DFT results

Formula & Symmetry & System & Functional & SOC-corrected G₀W₀ bandgap (HSE06 starting point) [eV] & CBM spin splitting (G0W0+SOC, HSE06 starting point) [eV] & Energy of the lowest unoccupied d state above the CBM (G0W0 on HSE06, with SOC) [eV] \\
\hline
wurtzite manganese monoxide & - & start: HSE06 & spin-polarised G0W0@HSE06 (with PBE+U's spin-orbit coupling added) & 2.62 & 0.00 & 3.48 \\
Ag$_{3}$Ni$_{2}$F$_{7}$ & C2/m & start: HSE06 & spin-polarised G0W0@HSE06 (with PBE+U's spin-orbit coupling added) & 4.24 & 0.05 & 2.47 \\